DFT results

Within r2SCAN-D4/SMD//B3LYP-D4, the aqueous cleavage of the Si-N bond of SiF3-NHSiH3 (a cluster model of silicon nitride) by F⁻ (no further explicit waters, etchant at 1 mol/L, associative path) (remark: this method missed its lab check; with so few waters the separated reactants lie too high, so the etchant seems too reactive) is found to have a Gibbs energy of the reactant complex relative to the separated reactants (25 °C) of -32.5 kJ/mol, a Gibbs energy of the first transition state relative to the separated reactants (Si-F forms, 25 °C) of -16.2 kJ/mol, a Gibbs energy of the intermediate relative to the separated reactants (adduct, 25 °C) of -121.6 kJ/mol and a Gibbs energy of the product complex relative to the separated reactants (25 °C) of 90.7 kJ/mol.